First-principles data

| Formula | System | Method | Remark | Shortest Zr–O bond length [Å] | Distance from Zr to its farthest bonded O neighbor [Å] | Surface–adsorbate Zr–Cl bond length [Å] |
|---|---|---|---|---|---|---|
| bare m-ZrO2(-111) surface | surface Zr atom (bonded to 6 O, and to Cl of the adsorbate; 1.3 Å below the adsorbate-free surface's top heavy atom; one of 3 alike) beside reacted SiH2Cl2 (split into ClH2Si (on O and Zr) and Cl (on Zr)), coverage 0.75 per nm² | r2SCAN+rVV10 | other products may be lower | 2.05 | 2.23 | 2.62 |